Calculated properties

HSE06-D3(BJ)//r²SCAN+rVV10 run on amorphous Al₂O₃ with 7.2 OH per 100 Å² of surface, reaction [CH3S]* + MoO2Cl2 → Cl* + [CH3S]MoO2Cl at a full inhibitor layer of methanethiol (bound by MeSH + OH* → CH3S* + H2O; 4.5 per nm²), less one molecule per cell,, 1.11 nm² supercell (remark: not checked against measurements; one patch of a glass that a learned potential made; the slab has a lower form) finished: transition-state level, with the zero of energy at the separated reactants = -0.54 eV, activation barrier from the adsorbed state = 1.09 eV, adsorbed-product state energy with respect to the isolated reactants = -1.26 eV, reaction energy between isolated reactants and isolated products = -0.25 eV
r²SCAN+rVV10 run on amorphous SiO₂ with 4.1 OH per 100 Å² of surface, reaction [C5H13O2Si]* + Ru(PhEt)(Et-chd) → [C5H13O2Si]Ru(PhEt)* + Et-chd (Ru(PhEt)(Et-chd) = (1-ethyl-1,4-cyclohexadiene)(ethylbenzene)ruthenium) at a full inhibitor layer of trimethoxy(propyl)silane (bound by Si(nPr)(OMe)3 + H* → SiC5H13O2* + CH4O; 2.8 per nm²), 1.45 nm² supercell (remark: not checked against measurements; from a constrained structure, not a true saddle; one patch of a glass that a learned potential made; the constraint may raise the top; the slab has a lower form; the true top may be higher) finished: transition-state level, with the zero of energy at the separated reactants = 2.30 eV
ωB97M-V//r²SCAN+rVV10 run on amorphous Si3N4 with 4.3 NH2 and 4.3 NH per nm², reaction [C2H3O2]* + Ru(cymene)(chd) → [C2H3O2]Ru(cymene)* + chd (Ru(cymene)(chd) = (1,3-cyclohexadiene)(p-cymene)ruthenium) at a full inhibitor layer of acetic acid (bound by AcOH + NH2* → C2H3O2* + NH3; 4.3 per nm²), less one molecule per cell,, 1.16 nm² cell (remark: not checked against measurements; from a constrained structure, not a true saddle; its edge-sharing tetrahedra may be unusually reactive; one patch of a glass that a learned potential made; the slab has a lower form; the true top may be higher) finished: transition-state level, with the zero of energy at the separated reactants = 2.24 eV, activation barrier from the adsorbed state = 3.51 eV
optB88-vdW//r²SCAN+rVV10 run on bare TiN(100), reaction Ru(EtCp)(dmpd) → Ru(dmpd)* + EtCp* (Ru(EtCp)(dmpd) = (2,4-dimethylpentadienyl)(ethylcyclopentadienyl)ruthenium) at a full inhibitor layer of ethanol (bound by EtOH → C2H5O* + ½ H2; 6.7 per nm²), less one molecule per cell,, 1.78 nm² cell (remark: not checked against measurements; a surface atom is drawn up, over an unknown barrier; from a constrained structure, not a true saddle; its electronic state is in doubt) finished: transition-state level, with the zero of energy at the separated reactants = 3.51 eV, activation barrier from the adsorbed state = 4.42 eV, shift of the transition-state energy by the inhibitor, inhibited less uninhibited surface, each at its best site = 3.32 eV